| compound | symmetry | functional | result |
|---|---|---|---|
| TlPb$_2$YCl$_8$ | No. 10 | r²SCAN shifted to the HSE06 gap + spin-orbit coupling | index of refraction at 589 nm for light polarized 20° from the c-axis 1.98; refractive index at 589 nm in a direction 20° from the a axis 2.01; refractive index along the b axis at 589 nm 2.05 |
| Mn$_3$FeCr$_2$(PO$_4$)$_6$ | No. 1 | r²SCAN+U shifted to the HSE06 gap | index of refraction at 589 nm for light polarized 45° from the c-axis 1.87; refractive index at 589 nm for light polarized at 54° to b 1.93; refractive index at 589 nm in a direction 14° from the a axis 1.96 |
| Ba$_5$Pu$_2$O$_{12}$ | No. 2 | r²SCAN shifted to the HSE06 gap | refractive index at 589 nm for light polarized at 47° to b 2.09; refractive index at 589 nm in a direction 30° from the a axis 2.11; index of refraction at 589 nm for light polarized 13° from the c-axis 2.14 |
| Gd$_5$As$_2$O$_{10}$Br | No. 12 | r²SCAN shifted to the HSE06 gap | index of refraction along c at a wavelength of 589 nm 2.06; refractive index along the b axis at 589 nm 2.11; refractive index at 589 nm normal to the bc plane 2.14 |
| Ba4CePd3O12 | C2/m | r²SCAN shifted to the HSE06 gap | refractive index along the b axis at 589 nm 2.40; refractive index at 589 nm in a direction 5° from the a axis 2.41; refractive index at 589 nm for light polarized nearly perpendicular to the ab plane 2.58 |
| SrZnOS | No. 186 | r²SCAN shifted to the HSE06 gap | refractive index at 589 nm (E ⊥ c) 2.18; index of refraction along c at a wavelength of 589 nm 2.02 |
| C$_{21}$H$_{30}$AgF$_6$Sb | No. 146 | r²SCAN+rVV10 shifted to the HSE06 gap | refractive index at 589 nm (E ⊥ c) 1.72; index of refraction along c at a wavelength of 589 nm 1.63 |
| Nd$_2$MoN$_4$ | No. 70 | r²SCAN shifted to the HSE06 gap | index of refraction along a at a wavelength of 589 nm 2.86; refractive index along the b axis at 589 nm 2.95; index of refraction along c at a wavelength of 589 nm 2.75 |
| SrMn(CO$_3$)$_2$ | No. 148 | r²SCAN+U shifted to the HSE06 gap | refractive index at 589 nm (E ⊥ c) 1.75; index of refraction along c at a wavelength of 589 nm 1.56 |
| NaTi$_2$I$_6$ | No. 5 | r²SCAN+U+rVV10 shifted to the HSE06 gap | index of refraction at 589 nm for light polarized 31° from the c-axis 2.25; refractive index along the b axis at 589 nm 2.26; refractive index at 589 nm in a direction 31° from the a axis 2.34 |
| Li$_4$B$_9$S$_9$ | No. 2 | r²SCAN shifted to the HSE06 gap | refractive index at 589 nm for light polarized at 35° to b 2.05; refractive index at 589 nm in a direction 46° from the a axis 2.10; refractive index at 589 nm in a direction 45° from the a axis 2.14 |
| AcPdI | No. 166 | r²SCAN+rVV10 shifted to the HSE06 gap | refractive index at 589 nm (E ⊥ c) 2.67; index of refraction along c at a wavelength of 589 nm 2.83 |